Simulation summary

Calculations on PtAgC in P3, No. 143 with DFT-r2SCAN yield a density of 12.36 g/cm³, an energy above competing phases of 45 meV/atom, a cohesive energy of 5.40 eV/atom and a states at Fermi level of 0.26 per eV per atom.
Calculations on a (101̄0) slab of Y₂PdAs₂ in P6₃/mmc, No. 194 with DFT-r2SCAN yield a work function of 3.91 eV.